Simulation summary

HSE06 run on CsAuGa (I4̄2m) finished: calculated energy gap = 0.56 eV
r2SCAN+U run on K₂ScCrO₄ (R3̄m) finished: V/N = 12.8 Å³/atom